Calculated properties

Q: What does r2SCAN ΔSCF on r2SCAN+rVV10 geometries give for a surface Co atom (bonded to 9 Co, and to Si and Br of the adsorbate; 0.2 Å above the adsorbate-free surface's top heavy atom) beside reacted SiBr4 (split into BrSi (on Co) and 3 × Br (on Co)) on bare Co(0001) (coverage 1.19 per nm²) (remark: its lab check passed, but had no case like this; other products may be lower; about the mean of a spin-split line)?
A: The Co 2p3/2 binding energy shift relative to the substrate peak is -0.14 eV, the initial-state Co 2p3/2 chemical shift referenced to the substrate signal is -0.13 eV and the final-state component of the Co 2p3/2 CLS (referenced to the substrate line) is -0.01 eV.

Task: estimate the r2SCAN ΔSCF on r2SCAN+rVV10 geometries result for a surface Co atom (bonded to 7 Si, and to P of the adsorbate; 0.2 Å below the adsorbate-free surface's top heavy atom) beside intact adsorbed PCl3 on bare CoSi2(111), ending in a Si-Co-Si trilayer (coverage 0.91 per nm²) (remark: its lab check passed, but had no case like this; at best metastable, as a reacted form is lower).
Answer: Co 2p3/2 binding energy shift relative to the substrate peak 0.20 eV, initial-state Co 2p3/2 chemical shift referenced to the substrate signal 0.38 eV and final-state component of the Co 2p3/2 CLS (referenced to the substrate line) -0.18 eV